Computed values

| crystal | case | functional | remark | result |
|---|---|---|---|---|
| near-interface Ga vacancy with added H in an amorphous HfO2/amorphous InGaZnO4 stack | 1.0 Å from interface 1 on the amorphous InGaZnO4 side | HSE06 | one site in one model; shallow levels aren't counted; the defect moves or rebonds away from this site; includes a wider rearrangement of the stack; a broken-symmetry spin state; its depth differs with its charge | stable charge state q at EF = EV (amorphous InGaZnO4) 4 e; defect charge state with the Fermi level at the conduction band edge of amorphous InGaZnO4 -2 e |
| defect complex of N_O and F near the interface of amorphous Al2O3 on amorphous InGaZnO4 | 2.5 Å from interface 1 on the amorphous InGaZnO4 side | TASK | one site in one model; shallow levels aren't counted; includes a wider rearrangement of the stack; a more oxidized form may be more stable | stable charge state q at EF = EV (amorphous InGaZnO4) 4 e |
| oxygen vacancy with incorporated nitrogen near the interface between amorphous SiO2 and the amorphous InGaZnO4 beneath it | 2.2 Å from interface 1 on the amorphous InGaZnO4 side | HISS | one site in one model; shallow levels aren't counted; the passivant doesn't stay bonded at the defect; includes a wider rearrangement of the stack; a more oxidized form may be more stable | stable charge state q at EF = EV (amorphous InGaZnO4) 5 e |